DFT results

1. MgNaAgSnS4 (I-4): PBEsol calculated direct band gap 1.330 eV
2. La2RuCuZn4 (Amm2, #38): HSE06 atomic volume 19.7 Å3/atom
3. InGa4P3As2 (I-4m2, #119): GFN1-xTB (tight binding) Voigt–Reuss–Hill shear modulus 30.54 GPa, E_Hill 79.27 GPa, elastic modulus C11 114.9 GPa, elastic modulus C12 29.26 GPa, elastic modulus C13 50.45 GPa, elastic modulus C33 97.93 GPa
4. Sc8LiMg3 (Cm, #8): r2SCAN ΔEf 0.01 eV/atom
5. RbScSbH (P3m1, #156): r2SCAN (remark: without LO-TO splitting) ω_max(Γ) 1338 1/cm
6. V4C2SSe (P-6m2, #187): HSE06 atomic volume 11.6 Å3/atom
7. Ca3Ag2Al (P4/mmm, #123): rMS-RPBEl atomic volume 26.6 Å3/atom
8. Ca2Zn2SiGe (P-6m2, #187): r2SCAN (remark: without LO-TO splitting) ω_max(Γ) 316 1/cm
9. Ca4AsP11 (P1), +1% biaxial strain in the (100) plane: DSH calculated direct band gap 2.094 eV
10. ScTi2InC (P4/mmm, #123): r²SCAN+SOC average DOS within approximately ±0.2 eV of the Fermi level 0.627 states/eV per atom
11. GeP2 (Pa-3, #205), at 4 GPa: r2SCAN (remark: without LO-TO splitting) ω_max(Γ) 503 1/cm
12. ScIn2AuO6 (P-1, #2): r2SCAN volumetric mass density 7.783 g/cm3, average nearest-neighbor distance 2.061 angstrom, cell length a 3.306 angstrom, b-axis length 5.368 angstrom, c lattice constant 6.961 angstrom, average distance from Sc to its 6 nearest neighbors 2.134 angstrom
13. BaPdCuGa (R3m, #160), +1.5% biaxial strain in the (0001) plane: AM05 average DOS within approximately ±0.2 eV of the Fermi level 0.608 states/eV per atom, mean Fermi speed 4.949 10⁵ m/s, strain-induced change in total energy 4.983 meV atom⁻¹, mean biaxial stress (tension positive) 2.418 GPa
14. MgS (P42/mnm, #136): PBEsol elastic modulus C33 93.83 GPa, elastic modulus C44 15.67 GPa, Voigt-Reuss-Hill Poisson ratio ν_VRH 0.427
15. Ti6PdCd (Pm-3): PBEsol compression modulus 133 GPa
16. Al3AsSb2 (P3m1, #156), -2.4% biaxial strain in the (0001) plane: PET-MAD-S 1.6 (machine-learned potential) strain-induced change in total energy 12.12 meV atom⁻¹, mean biaxial stress (tension positive) -3.057 GPa